compound; symmetry; system; functional; remark; result
initially bare amorphous HfO2, after replacing 10.0 O per nm² by S; -; reaction O(surface) + H2S(g) → S(surface) + H2O(g), 1.20 nm² cell; RPBE//r2SCAN+rVV10; "not checked against measurements; a rebuilt layer, which a real surface needn't reach; one patch of a glass that a learned potential made; the slab may be too thin"; "average reaction energy from zero to this coverage 0.54 eV; incremental reaction energy, averaged from 7.5 per nm² up to this coverage 0.86 eV"
α-arsenic(III) selenide; -; O interstitial defect, with the pure elements as reservoirs; r2SCAN+rVV10 with HSE06 band edges; "a lower state may be missing; not checked against measurements"; "E_form (EF at midgap) -0.68 eV; q minimizing the formation energy E_f(q) at EF = Eg/2 above the VBM 0.00 e"
diamond cubic Si; Fd-3m; Ga on Si's site next to In on Si's site, charge -1, spin 1/2, about C3v symmetry, nucleus: Si with 4 Si at 2.35 to 2.36 Å, 5.78 Å from the atom with the most spin, mean of 3 alike; PBEsol on HSE06 geometries; -; ∫(ρ↑ − ρ↓) dV over the atom's Voronoi cell 0.016 electrons
2H-aluminium nitride; -; complex of O at the N position and Ga at the Al position, in its lowest form at each charge; HSE06 hybrid DFT; not checked against measurements; "minimum principal component of the elastic dipole tensor, charge state +1, Fermi level at the valence band maximum (positive for expansion) -2.0 eV; middle principal elastic dipole moment at charge +1, Fermi level at VBM (sign convention: positive expands the crystal) -1.6 eV; largest eigenvalue of the defect force-dipole tensor at charge +1, with the Fermi level at the valence band edge (positive when the defect expands the lattice) 7.5 eV"
amorphous indium gallium oxide with an atomic In:Ga ratio of 1:5; -; "In atom (neighbours O at 2.05, 2.06, 2.11, 2.19 and 2.27 Å; nearest metal Ga at 3.24 Å; 4.85 Å from the defect) at an O vacancy holding two H (charge +1; as H2; the missing O was bonded to 1 In and 2 Ga; nearest metals Ga at 1.9 Å, Ga at 2.2 Å, In at 2.4 Å, Ga at 3.3 Å and Ga at 3.6 Å)"; r2SCAN meta-GGA; "not checked against measurements; a learned potential made the glass; this method's Ga and In couplings were 30 to 70% too small in two measured radicals; the isotropic part lacks core polarization; this form is never the stable one in HSE06"; "isotropic hyperfine interaction with the indium-115 nucleus 174 MHz; principal ¹¹⁵In hyperfine coupling constant of least magnitude 172 MHz; ¹¹⁵In hyperfine coupling tensor principal component (intermediate in magnitude) 172 MHz; principal hyperfine parameter Aii of ¹¹⁵In (largest in magnitude) 178 MHz"
gaseous GeF2Br2; -; name: dibromodifluorogermane; CCSD(T)//ωB97X-D3(BJ); not checked against measurements; "AIE 11.22 eV; EA_vert 0.62 eV; EA_adiab 1.98 eV; VDE of the anion 3.51 eV"
reaction of HF with In(OH)2(H2O)–NH2 (model compound for InN) that cleaves the In–N linkage in aqueous solution; -; 3 further explicit waters, etchant at 1 mol/L, a path on which the metal first binds the new group; LC-ωPBE-D3(BJ)/SMD//B3LYP-D4; "this method missed its lab check; includes the metal's uptake of water; the metal may hold too few waters"; "ΔGRC relative to isolated reactants (T = 25 °C) -26.0 kJ mol⁻¹; ΔG of TS1 for In-F bond formation at 25 °C with respect to the separate reactants -4.2 kJ mol⁻¹; ΔG of the intermediate vs. separated reactants (bond intact, new ligand other than H2O on the metal, 25 °C) -34.3 kJ mol⁻¹; Gibbs energy of the In–N cleavage transition state (TS2) at 25 °C measured from the reactants at infinite separation 16.5 kJ mol⁻¹; Gibbs free energy change from the separated reactants to the product complex at 25 °C -7.1 kJ mol⁻¹"
Mg/Nb-substituted SrTiO3 in the perovskite structure (1 Ti-site Mg and 2 Ti-site Nb per 8 f.u.); -; lowest arrangement found, stress-free, space group P1, pseudocubic axes a ≤ b ≤ c; PBEsol on r2SCAN+rVV10 geometries; "not checked against measurements; its symmetry isn't settled"; "average Born effective charge of Nb along the a axis 6.98 e; mean Born effective charge Z*bb of Nb 6.97 e; mean niobium Born dynamical charge along c 7.99 e; average Born effective charge of Ti along the a axis 7.06 e; mean Born effective charge Z*bb of Ti 7.04 e; mean titanium Born dynamical charge along c 6.34 e"
the reaction Ti(CH3NCH2)(N(CH3)2)2(Cp)* → Ti(N(CH3)2)2(Cp)* + CH3NCH2* on Si-terminated C54-TiSi2(111); -; -; harmonic transition-state theory on r2SCAN+rVV10//rev-vdW-DF2; the same calculation in rev-vdW-DF2 missed its lab check on barriers; "log10(kf/s⁻¹) at 200 °C -3.8; log10(kf/s⁻¹) at 300 °C -0.8; log10(kf/s⁻¹) at 400 °C 1.2; log10 of the reverse reaction rate per site in s⁻¹ at unit coverages and 300 °C -8.7"
formation of MoO(CH3O)(OH)I2 from MoO2I2 and CH3OH via gas-phase addition; -; -; ωB97X-D3(BJ); -; Hirshfeld charge at the Mo center of the product 0.81 e
rock-salt AlN co-doped with 4.17 at.% Mg and 4.17 at.% Hf (cation basis); -; stress-free, one quasi-random Al44Mg2Hf2N48 cell; r2SCAN+rVV10; -; "effective coordination number (ECN) of N 5.9; mean bond distance of N to its bonded neighbours 2.034 angstrom"
clean W(110) surface; -; "reaction [C2H3O2]* + Hf(NMe2)4 → NMe2* + [C2H3O2]Hf(NMe2)3* (Hf(NMe2)4 = tetrakis(dimethylamido)hafnium) at a full inhibitor layer of acetic acid (bound by AcOH → C2H3O2* + ½ H2; 7.4 per nm²), 1.48 nm² cell, gas at 10 Pa"; transition-state theory on rev-vdW-DF2//r2SCAN+rVV10; "not checked against measurements; from a constrained structure, not a true saddle; with estimated vibrations"; log k (base 10, k in s⁻¹) for the surface reaction from the adsorbed state at 250 °C -66.1
zinc-blende InSb; F-43m; interstitial P; DD-RSH-CAM + a hydrogenic model with r2SCAN's band mass; "an unsure finite-size correction; a lower state may be missing; spin-orbit coupling matters here, and is left out; this method missed its lab check"; "ε(0/+) − Ev 0.44 eV; Ec − ε(0/+) 0.00 eV"
a-TiO2 with an OH site density of 4.1 sites/nm²; -; reaction O-H* + HfI4 → O-HfI3* + HI, 1.46 nm² cell; r2SCAN+rVV10; "not checked against measurements; one patch of a glass that a learned potential made"; "adsorbed-product state energy with respect to the isolated reactants -1.79 eV; ΔE_rxn (separated reactants → separated products) -1.26 eV; desorption energy of the gaseous by-product 0.52 eV"
gaseous Al(CH2CHCH2)(CH3)2; -; -; PBE0-D3(BJ); -; "shortest Al–C(ligand) distance from the central Al 1.956 angstrom; max. Al-C bond length in the coordination sphere of the central Al 2.456 angstrom; IAO charge on the central Al 1.10 e; central-atom Al net charge from Bader charge analysis 2.29 e"
amorphous Ga-Zn oxide (Ga:Zn = 1:1); -; "Ga atom (neighbours O at 1.83, 1.91, 1.92 and 1.95 Å; nearest metal Zn at 2.78 Å; 1.81 Å from the defect) at an O vacancy (charge +1; the missing O was bonded to 2 Ga and 2 Zn; nearest metals Ga at 1.8 Å, Ga at 1.8 Å, Zn at 2.3 Å, Zn at 2.4 Å and Zn at 3.5 Å)"; LAK on r2SCAN geometries; "a learned potential made the glass; this form is never the stable one in HSE06"; "atomic s spin population ρs in the PAW sphere 0.008 electrons; p-electron spin moment of the atom within its PAW sphere 0.007 electrons; spin-up minus spin-down d occupation in the atom's PAW sphere 0.007 electrons"